Computed values

formula; case; functional; remark; result
amorphous InGaZnO4 with 6.9 OH per nm²; "surface In atom (bonded to 4 O, and to F of the adsorbate; 1.4 Å below the adsorbate-free surface's top heavy atom) beside intact adsorbed SiF4, coverage 0.86 per nm²"; r2SCAN on r2SCAN+rVV10 geometries; "one small patch, and a learned potential made the glass; the surface is metastable, as it has a lower form; a bond of the surface opens"; "Bader charge of In (ground state) 1.99 e; Bader charge of In (with the core hole, counting its charge) 2.44 e"
α-cristobalite SiO2(101) with 4.9 single silanols per nm²; ordered monolayer of the aminosilane C15H35NOSi (O-H* + R-SiMe2(NMe2) → O-SiMe2R* + HNMe2, R = 11-hydroxyundecyl), 2.45 molecules per nm², 2 per cell; r2SCAN+rVV10 on rev-vdW-DF2 geometries; not checked against measurements; reaction energy per molecule (from the uncoated surface and the gas, negative if favourable) -1.59 eV
isolated neutral Kr–Rb diatomic system; lowest electronic state found, relative to the separate atoms; scalar-relativistic CCSD(T); not checked against measurements; "interaction energy (2.2 Å apart) 4.420 eV; interaction energy (2.4 Å apart) 2.311 eV; interaction energy (2.6 Å apart) 1.197 eV; interaction energy (2.8 Å apart) 0.621 eV; interaction energy (3 Å apart) 0.327 eV; interaction energy (3.25 Å apart) 0.155 eV"
clean (0001) facet of Ru; "isopropoxodimethylaluminium adsorbed on a full inhibitor layer of aniline (bound by aniline → C6H6N* + ½ H2; 1.9 per nm²), less one molecule per cell,, 1.57 nm² cell"; optB88-vdW//r2SCAN+rVV10; not checked against measurements; molecular adsorption energy (negative if bound) -2.08 eV